Ga2B2N3P (Pmm2)
functional: rVV10
cell volume per atom: 14.0 Å³ per atom

trigonal VGe2Sb (P3m1, No. 156)
functional: r2SCAN+D3(BJ)
cell volume per atom: 22.5 Å³ per atom